Sr2Rh7P6 in P-421m by DFT (r2SCAN) => Rh 4d electron count per atom (filled states) 8.4, occupied Rh 4d band centre relative to EF -3.28 eV, P 3p electron count per atom (filled states) 3.5, occupied P 3p band centre relative to EF -4.76 eV
Ba3SnAs4 in Pnma by r2SCAN+rVV10 => Ba 5p electron count per atom (filled states) 6.0, DOS-weighted average of E − E_VBM over occupied Ba 5p states -13.33 eV, Sn 5s electron count per atom (filled states) 1.3, DOS-weighted average of E − E_VBM over occupied Sn 5s states -7.83 eV, Sn 5p electron count per atom (filled states) 2.4, As 4s electron count per atom (filled states) 1.7
PbIn2I8 in C2/m by r2SCAN+rVV10 => Pb 6s electron count per atom (filled states) 2.0, DOS-weighted average of E − E_VBM over occupied Pb 6s states -6.88 eV, Pb 6p electron count per atom (filled states) 1.6, In 5s electron count per atom (filled states) 1.0, DOS-weighted average of E − E_VBM over occupied In 5s states -5.80 eV, In 5p electron count per atom (filled states) 1.6
KInBrCl in P4mm by r2SCAN+rVV10 => K 3p electron count per atom (filled states) 6.0, DOS-weighted average of E − E_VBM over occupied K 3p states -14.09 eV, In 5s electron count per atom (filled states) 1.9, DOS-weighted average of E − E_VBM over occupied In 5s states -3.20 eV, In 5p electron count per atom (filled states) 0.9, Br 4p electron count per atom (filled states) 5.4